First-principles data

| compound | space group | case | functional | remark | theoretical band gap [eV] | lab value |
|---|---|---|---|---|---|---|
| GeC (germanium carbide) | Pmma | - | SCAN | - | 0.00 | - |
| GaInP<sub>2</sub> | P3m1 | at the lattice parameters of InGaAs<sub>2</sub> | SCAN | doubtful: the gap is so narrow that the bands may be crossed or inverted | 0.13 | GaInP2 (phase not stated): band gap = 1.83 eV (p-type) |